Simulation summary

When a (0 1 0)-oriented orthorhombic UAl₃Si surface (space group Cmmm, no. 65) is calculated with RPBE, the DFT-RPBE adsorption energy E_ad of molecularly adsorbed H₂O is -0.24 eV.